First-principles data

[r2SCAN+rVV10] AgBiO2 (P21/m): phonon cut-off frequency ν_max = 635 cm-1, highest Γ-point LO phonon wavenumber = 635 cm-1, first moment of the normalized phonon density of states = 245 cm-1, Debye temperature from the mean phonon frequency = 470 K, max. phononic bandgap width = 8 cm-1, zero-point energy correction = 45.6 meV/atom
[r2SCAN+rVV10] SrMg2As2 (P-3m1): phonon cut-off frequency ν_max = 323 cm-1, highest Γ-point LO phonon wavenumber = 304 cm-1, first moment of the normalized phonon density of states = 178 cm-1, Debye temperature from the mean phonon frequency = 342 K, max. phononic bandgap width = 19 cm-1, zero-point energy correction = 33.1 meV/atom
[r2SCAN+rVV10] TmOI (P4/nmm): phonon cut-off frequency ν_max = 619 cm-1, highest Γ-point LO phonon wavenumber = 575 cm-1, first moment of the normalized phonon density of states = 225 cm-1, Debye temperature from the mean phonon frequency = 432 K, max. phononic bandgap width = 158 cm-1, zero-point energy correction = 41.9 meV/atom
[r2SCAN+rVV10] SnP2S6 (R3): phonon cut-off frequency ν_max = 601 cm-1, highest Γ-point LO phonon wavenumber = 597 cm-1, first moment of the normalized phonon density of states = 269 cm-1, Debye temperature from the mean phonon frequency = 515 K, max. phononic bandgap width = 96 cm-1, zero-point energy correction = 50.0 meV/atom